compound & symmetry & case & functional & remark & result \\
\hline
bare W(110) & - & reaction MoOCl4 → MoOCl3* + Cl* at a full inhibitor layer of bis(dimethylamino)dimethylsilane (bound by SiMe2(NMe2)2 → SiC4H12N* + C2H6N*; 1.3 per nm²), 1.48 nm² cell, gas at 10 Pa & transition-state theory on rev-vdW-DF2//r2SCAN+rVV10 & not checked against measurements; from a constrained structure, not a true saddle; with estimated vibrations & log10 of the reaction probability per collision (400 °C) 0.0 \\
the gas-phase reaction Al(CH3CH(CH2)CH3)2(CH3) → Al(CH3CH(CH2)CH3)(CH3) + CH3CH(CH2)CH3 & - & - & ωB97M(2)//PBE0-D3(BJ) & not checked against measurements & reaction enthalpy at 298 K 335.5 kJ/mol \\
low-cristobalite SiO$_2$(101) carrying 4.9 single silanol (≡Si–OH) sites per nm² & - & etch step (*O)3Si(CH3) + HCl(g) → (*O)2SiCl(CH3) + *OH (HCl breaking the Si-O back bond), A$_{cell}$ = 1.63 nm² & transition-state theory on rev-vdW-DF2//r2SCAN+rVV10 & r2SCAN+rVV10 missed its lab check on barriers & log10 of the rate of crossing the barrier in s⁻¹ (from the gas at 1 Torr, per free site, 25 °C) -20.9; log10 of the rate of crossing the barrier in s⁻¹ (from the gas at 1 Torr, per free site, 250 °C) -11.0; log10 of the rate of crossing the barrier in s⁻¹ (from the gas at 1 Torr, per free site, 600 °C) -5.7; log10 of the rate constant of crossing the barrier in s⁻¹ (from the adsorbed state, 25 °C) -18.1; log10 of the rate constant of crossing the barrier in s⁻¹ (from the adsorbed state, 250 °C) -5.3; log10 of the rate constant of crossing the barrier in s⁻¹ (from the adsorbed state, 600 °C) 1.5 \\
gas-phase reaction TiCp2(OH)2 → TiCp2(OH) + OH & - & - & ωB97M-V//PBE0-D3(BJ) & not checked against measurements; unsure, as CCSD(T) disagrees & bond dissociation enthalpy at 298 K 307.7 kJ/mol; Gibbs energy of reaction at 298 K and 1 bar 256 kJ/mol; Gibbs energy of reaction at 500 K and 1 bar 221 kJ/mol; Gibbs energy of reaction at 700 K and 1 bar 186 kJ/mol \\
clean (110) face of InP & - & reaction Zn(CH3)2(g) → ZnCH3* + CH3* (dissociative adsorption; ZnCH3 goes to the P atom and CH3 to the In atom) at two bonded surface atoms (bare In and bare P), in-plane supercell area 1.47 nm² & transition-state theory on HSE06-D3(BJ)//r2SCAN+rVV10 & r2SCAN+rVV10 missed its lab check on barriers & log10 of the rate constant of crossing the barrier in s⁻¹ (from the adsorbed state, 400 °C) 9.6; log10 of the rate constant of crossing the barrier in s⁻¹ (from the adsorbed state, 550 °C) 10.2; log10 of the rate constant of crossing the barrier in s⁻¹ (from the adsorbed state, 700 °C) 10.6 \\
a parallel bilayer of WS2 in AbA BcB stacking & - & at -1% biaxial strain, sites lettered from the bottom, anions in capitals & HSE06 on r2SCAN+rVV10 geometries & not checked against measurements & splitting of the top two valence bands at K 50 meV; mean electrostatic potential at the upper layer's atoms minus the lower's -44.1 mV \\
corundum (Al$_2$O$_3$) & - & Ta substituting for Al, net charge +2 per defect, number density 1 x 10^20/cm^3, scattering by free charge carriers excluded & PBEsol (partly with r2SCAN force constants) + T-matrix and Boltzmann transport & the same calculation in r2SCAN missed its lab check on dopants that give free carriers & mean phonon-defect scattering rate from the mass change alone (2 THz) 4.8 ns⁻¹; mean phonon-defect scattering rate from the mass change alone (3 THz) 83 ns⁻¹; mean phonon-defect scattering rate from the mass change alone (4 THz) 510 ns⁻¹; mean phonon-defect scattering rate from the mass change alone (6 THz) 77 ns⁻¹; mean phonon-defect scattering rate from the mass change alone (8 THz) 67 ns⁻¹; mean phonon-defect scattering rate from the mass change alone (12 THz) 39 ns⁻¹ \\
gas-phase dissociation HfCl4(NMe3)⁺ (in loosely held pieces) → HfCl4⁺ + NMe3 & - & - & ωB97M-V//ωB97X-D3(BJ) & not checked against measurements & dissociation energy at 0 K 3.99 eV \\
gas-phase reaction SiCl3(NHiPr) → SiCl3(NH2) + propene & - & - & transition-state theory on PBE0-D3(BJ) & not checked against measurements & log10 of the high-pressure rate constant in s⁻¹ (200 °C) -18.4; log10 of the high-pressure rate constant in s⁻¹ (300 °C) -12.8; log10 of the high-pressure rate constant in s⁻¹ (400 °C) -8.8 \\
AlH$_3$Br* → AlH$_3$* + Br* step on the Al-terminated γ-TiAl(110) slab & - & - & harmonic transition-state theory on optB88-vdW//rev-vdW-DF2 & the same calculation in rev-vdW-DF2 missed its lab check on barriers & log10 of the backward rate constant in s⁻¹ (300 °C, per site at unit coverages) 12.1 \\
In1 La1 Pd2 & P6$_3$/mmc, hexagonal & structure optimized with r2SCAN & LAK + Boltzmann transport with a constant relaxation time & the same calculation in r2SCAN missed its lab check on Hall coefficients for a constant mean free path & ordinary weak-field Hall coefficient at 295 K (negative if electron-like) (field along a) -1.91 ×10⁻¹⁰ m³/C; ordinary weak-field Hall coefficient at 295 K (negative if electron-like) (field along c) -1.59 ×10⁻¹⁰ m³/C; ordinary weak-field Hall coefficient at 295 K (negative if electron-like) (averaged over directions) -1.80 ×10⁻¹⁰ m³/C \\
4H-SiC & P63mc & B on C's site next to B on C's site, 4H polytype, charge -1, spin 1/2, on the quasi-cubic site of C and the quasi-cubic site of C, about Cs symmetry, nucleus: Si with 4 C at 1.88 to 1.89 Å, 4.78 Å from the atom with the most spin, mean of 2 alike & r2SCAN on HSE06 geometries & the isotropic part lacks core polarization & isotropic ²⁹Si hyperfine coupling a -6.38 MHz; axial ²⁹Si hyperfine coupling b (A∥ = a + 2b) -1.66 MHz \\